We ran r²SCAN on an O vacancy with 2 La in place of Hf and Zr beside it near the interface of orthorhombic Hf0.5Zr0.5O2(100) on amorphous SiO2 (at a depth of 0.3 Å in orthorhombic Hf0.5Zr0.5O2, measured from interface 1) (remark: one site in one model; not checked against measurements) and found that its passivation reaction energy (negative if exothermic) exchanging atoms with double hcp La, hcp Hf and hcp Zr (Fermi level at mid-gap of orthorhombic Hf0.5Zr0.5O2) is 0.82 eV.